When Cd on Ge's site in diamond-cubic Ge (space group Fd-3m) (at the measured lattice, charge 0, spin 1, about C3v symmetry) is calculated with PBEsol on HSE06 geometries (remark: probably depends on the cell's size; sensitive to the k-mesh), the total cadmium spin population is 0.11 electrons and the total germanium spin population is 1.89 electrons.
We ran r2SCAN on dissolved Zr in Ni3Si (space group Pm-3m) (rich limits set by the pure elements or spontaneous vacancies, ignoring other compounds) (remark: this method missed its lab check) and found that its equilibrium Ea for Ni-vacancy-assisted diffusion from the ground-state site, Ni-rich is 4.20 eV and its Q (V_Ni mechanism, equilibrium, Si-rich, from the most stable site) is 1.65 eV.